Within ωB97M-V//r²SCAN+rVV10, the reaction Hf(MeCp)2Me(OMe) → Hf(MeCp)2(OMe)* + Me* (opening one of the surface's Si-Si bonds; Hf(MeCp)2Me(OMe) = methoxo(methyl)bis(methylcyclopentadienyl)hafnium) on Si(100) (2×1) reconstructed surface with every dimer atom capped by one H (cell footprint 1.18 nm²) (remark: r2SCAN+rVV10 missed its lab check on barriers; from a constrained structure, not a true saddle) is found to have a barrier height measured from the adsorbed state of 1.51 eV and a ΔETS (vs. separated reactants) of 0.66 eV.

The etch step (*O)2SiF(OH) + HF(g) + NH3(g) → (*O)SiF2(OH) + *OH + NH3(g) (HF breaking the Si-O back bond, with NH3 as the proton's relay) on amorphous SiO2 (4.1 OH/nm²) (bonded neighbors of one Si in the initial state: F (1.59 Å), O (1.59 Å), O (1.61 Å), O (1.63 Å), lateral cell area 1.45 nm²) was studied in ωB97M-V//r²SCAN+rVV10 (remark: r2SCAN+rVV10 missed its lab check on barriers; one patch of a glass that a learned potential made; one site of one small amorphous model; the reference surface relaxed to a lower form; the surface is metastable, as it has a lower form), where its barrier height measured from the adsorbed state equals 0.47 eV, its apparent activation barrier relative to the separated reactants equals -0.93 eV and its reverse activation barrier relative to an intermediate equals 0.31 eV.